Compound; Functional; Remark; ε(0)
amorphous 39.9In2O3–60.1ZnO (mol%); r2SCAN; a learned potential made the glass; 14.480
amorphous Hf0.71Al0.29O0.76N0.73; r2SCAN; a learned potential made the glass; 20.026
amorphous 78ZnO–18.9Ga2O3–3In2O3 (mol%); r2SCAN; a learned potential made the glass; 12.715
amorphous 56.5Ta2O5–17.6Al2O3–11.1Nb2O5–14.8SiO2 (mol%); r2SCAN; a learned potential made the glass; 13.851
amorphous 60SnO2–17.6Al2O3–22.4SiO2 (mol%); r2SCAN; a learned potential made the glass; 13.124
amorphous 57.1SiO2–26.4La2O3–16.4Al2O3 (mol%); r2SCAN; a learned potential made the glass; 11.580
amorphous 66SnO2–34ZnO (mol%); r2SCAN; a learned potential made the glass; 14.705
amorphous Si62B38 oxynitride with 30% N; r2SCAN; a learned potential made the glass; 4.585
amorphous Si0.52B0.48O1.606N0.103; r2SCAN; a learned potential made the glass; 3.798
amorphous 75.9SiO2–21.5ZrO2–2.6Al2O3 (mol%); r2SCAN; a learned potential made the glass; 6.016
amorphous 48.1B2O3–51.9CaO (mol%); r2SCAN; a learned potential made the glass; 7.511
amorphous 76.7SiO2–19.7MgO–3.6B2O3 (mol%); r2SCAN; a learned potential made the glass; 4.521
amorphous 75.1SiO2–10.5Al2O3–14.4ZrO2 (mol%); r2SCAN; a learned potential made the glass; 5.320
amorphous Ge50Sb5Se27Te18; r2SCAN; a learned potential made the glass; 24.912
amorphous Ge41S59; r2SCAN; a learned potential made the glass; 11.302
amorphous Si0.74Ca0.26O0.963N0.518; r2SCAN; a learned potential made the glass; 7.841
amorphous 60.3Ta2O5–34.7HfO2–5Lu2O3 (mol%); r2SCAN; a learned potential made the glass; 17.733
amorphous 83ZrO2–9HfO2–8TiO2 (mol%); r2SCAN; a learned potential made the glass; 23.541
amorphous Al80Sc20 oxynitride with 35% N; r2SCAN; a learned potential made the glass; 10.850
amorphous Sn55Ga25Si20 oxide; r2SCAN; a learned potential made the glass; 11.431
amorphous 39.9Nb2O5–30.8PbO–29.4BaO (mol%); r2SCAN; a learned potential made the glass; 17.950
amorphous 55.1SiO2–26.8Al2O3–18.1P2O5 (mol%); r2SCAN; a learned potential made the glass; 4.509
amorphous As18Se82; r2SCAN; a learned potential made the glass; 9.629
amorphous As10Se90; r2SCAN; a learned potential made the glass; 8.779
amorphous Ge32S39Te29; r2SCAN; a learned potential made the glass; 12.231
amorphous 73.4SiO2–17.7Li2O–8.9Al2O3 (mol%); r2SCAN; a learned potential made the glass; 5.529
amorphous 95In2O3–5Ga2O3 (mol%); r2SCAN; a learned potential made the glass; 15.606
amorphous Ti57Ge35Ta8 oxide; r2SCAN; a learned potential made the glass; 15.936
amorphous Si69Y23B8 oxide; r2SCAN; a learned potential made the glass; 6.850
amorphous 53.8Ta2O5–46.2TiO2 (mol%); r2SCAN; a learned potential made the glass; 22.808
amorphous 51.8HfO2–31.1SiO2–13.5ZrO2–3.6La2O3 (mol%); r2SCAN; a learned potential made the glass; 14.193
amorphous 55B2O3–26Al2O3–19Y2O3 (mol%); r2SCAN; a learned potential made the glass; 8.300